Task: estimate the ωB97M-V/SMD//B3LYP-D4 result for the second activated complex formed as HF splits the gallium–phosphorus bond of Ga(OH)2(H2O)-PH2 (a cluster mimicking GaP) in aqueous solution (no further explicit waters, etchant at 1 mol/L, a path on which the metal first binds the new group; at this point: 2 H transfers).
Answer: WBI of the Ga–P bond to the leaving group 0.77, IAO charge on the central Ga atom 1.21 e and IAO charge on the leaving P -0.03 e

Task: estimate the ωB97M-V/SMD//B3LYP-D4 result for the first transition state in the aqueous cleavage of the Ga-P bond of Ga(OH)2(H2O)-PH2 (a cluster model of GaP) by acid hydrolysis with H3O⁺ (no further explicit waters, etchant at 1 mol/L, hydrolysis; at this point: 2 H transfers).
Answer: WBI of the Ga–P bond to the leaving group 0.82, IAO charge on the central Ga atom 1.21 e and IAO charge on the leaving P 0.01 e

Task: estimate the ωB97M-V/SMD//B3LYP-D4 result for the intermediate in the aqueous oxidation of the Ga-P bond of GaCl2(H2O)-PH2 (a cluster model of GaP) by Br2 (3 further explicit waters, etchant at 1 mol/L, multistep oxidation; at this point: with the bond whole and no new group other than water on the metal after the oxidant has split).
Answer: WBI of the Ga–P bond to the leaving group 0.43, IAO charge on the central Ga atom 0.95 e and IAO charge on the leaving P 0.39 e

Q: What does ωB97M-V/SMD//B3LYP-D4 give for the third transition state in the aqueous cleavage of the Ga-P bond of Ga(OH)2(H2O)-PH2 (a cluster model of GaP) by acetic acid (3 further explicit waters, etchant at 1 mol/L, a path on which the metal first binds the new group; at this point: Ga-P breaks)?
A: The WBI of the Ga–P bond to the leaving group is 0.21, the IAO charge on the central Ga atom is 1.30 e and the IAO charge on the leaving P is 0.12 e.

Q: What does ωB97M-V/SMD//B3LYP-D4 give for the first transition state in the aqueous oxidation of the Ga-P bond of Ga(OH)2(H2O)-PH2 (a cluster model of GaP) by HO2⁻ (3 further explicit waters, etchant at 1 mol/L, multistep oxidation; at this point: P-O forms and O-O breaks) (remark: probably too high, as this functional overestimates saddles with a long O-O bond)?
A: The WBI of the Ga–P bond to the leaving group is 0.82, the IAO charge on the central Ga atom is 1.11 e and the IAO charge on the leaving P is -0.07 e.

Q: What does ωB97M-V/SMD//B3LYP-D4 give for the second transition state in the aqueous cleavage of the Ga-P bond of Ga(OH)2(H2O)-PH2 (a cluster model of GaP) by acid hydrolysis with H3O⁺ (4 further explicit waters, etchant at 1 mol/L, hydrolysis; at this point: Ga-P breaks)?
A: The WBI of the Ga–P bond to the leaving group is 0.25, the IAO charge on the central Ga atom is 1.31 e and the IAO charge on the leaving P is 0.14 e.

Task: estimate the ωB97M-V/SMD//B3LYP-D4 result for the second intermediate in the aqueous oxidation of the Ga-P bond of Ga(OH)2(H2O)-PH2 (a cluster model of GaP) by Br2 (3 further explicit waters, etchant at 1 mol/L, multistep oxidation; at this point: with the bond whole and no new group other than water on the metal after the oxidant has split).
Answer: WBI of the Ga–P bond to the leaving group 0.61, IAO charge on the central Ga atom 1.22 e and IAO charge on the leaving P 0.42 e

Q: What does ωB97M-V/SMD//B3LYP-D4 give for intermediate IM2 in the attack of HBr on Ga(OH)2(H2O)-PH2 (a molecular model of GaP) leading to Ga–P cleavage in water (3 further explicit waters, etchant at 1 mol/L, its parts already together, a path on which the metal first binds the new group; at this point: with the bond whole and a new group other than water on the metal)?
A: The WBI of the Ga–P bond to the leaving group is 0.46, the IAO charge on the central Ga atom is 1.01 e, the IAO charge on the leaving P is 0.24 e and the Wiberg bond index of the newly formed Ga–Br bond is 0.82.

Task: estimate the ωB97M-V/SMD//B3LYP-D4 result for TS1 for Ga-P hydrolysis of Ga(OH)2(H2O)-PH2 (GaP cluster model) in water (1 further explicit water, in pure water, hydrolysis; at this point: 3 H transfers).
Answer: WBI of the Ga–P bond to the leaving group 0.75, IAO charge on the central Ga atom 1.16 e and IAO charge on the leaving P -0.04 e

Q: What does ωB97M-V/SMD//B3LYP-D4 give for the second transition state for Ga–P bond breaking in aqueous GaP etching by H2O with the aid of NH3 (cluster model Ga(OH)2(H2O)-PH2) (3 further explicit waters, etchant at 1 mol/L, hydrolysis; at this point: Ga-P breaks and H transfer)?
A: The WBI of the Ga–P bond to the leaving group is 0.26, the IAO charge on the central Ga atom is 1.26 e and the IAO charge on the leaving P is 0.15 e.

Task: estimate the ωB97M-V/SMD//B3LYP-D4 result for the intermediate in the aqueous cleavage of the Ga-P bond of Ga(OH)2(H2O)-PH2 (a cluster model of GaP) by water (3 further explicit waters, in pure water, hydrolysis; at this point: with the bond whole and no new group other than water on the metal).
Answer: WBI of the Ga–P bond to the leaving group 0.37, IAO charge on the central Ga atom 1.23 e and IAO charge on the leaving P 0.19 e

Task: estimate the ωB97M-V/SMD//B3LYP-D4 result for the second TS of hydrolytic Ga–P bond scission by H2O in aqueous Ga(OH)2(H2O)-PH2 (a molecular model of GaP) (2 further explicit waters, in pure water, hydrolysis; at this point: Ga-P breaks).
Answer: WBI of the Ga–P bond to the leaving group 0.26, IAO charge on the central Ga atom 1.28 e and IAO charge on the leaving P 0.15 e

Q: What does ωB97M-V/SMD//B3LYP-D4 give for the second activated complex formed as H3PO4 splits the gallium–phosphorus bond of GaCl2(H2O)-PH2 (a cluster mimicking GaP) in aqueous solution (3 further explicit waters, etchant at 1 mol/L, a path on which the metal first binds the new group; at this point: 2 H transfers)?
A: The WBI of the Ga–P bond to the leaving group is 0.81, the IAO charge on the central Ga atom is 0.83 e and the IAO charge on the leaving P is 0.06 e.

Q: What does ωB97M-V/SMD//B3LYP-D4 give for the intermediate in the aqueous cleavage of the Ga-P bond of Ga(OH)2(H2O)-PH2 (a cluster model of GaP) by OH⁻ (2 further explicit waters, etchant at 1 mol/L, hydrolysis; at this point: with the bond broken and no new group other than water on the metal)?
A: The WBI of the Ga–P bond to the leaving group is 0.03, the IAO charge on the central Ga atom is 1.36 e and the IAO charge on the leaving P is -0.65 e.

Task: estimate the ωB97M-V/SMD//B3LYP-D4 result for the initial intermediate in aqueous-phase Ga–P bond breaking by HF in the GaCl2(H2O)–PH2 cluster model of GaP (3 further explicit waters, etchant at 1 mol/L, a path on which the metal first binds the new group; at this point: with the bond whole and a new group other than water on the metal).
Answer: WBI of the Ga–P bond to the leaving group 0.92, IAO charge on the central Ga atom 0.83 e, IAO charge on the leaving P -0.20 e and Wiberg bond index of the newly formed Ga–F bond 0.47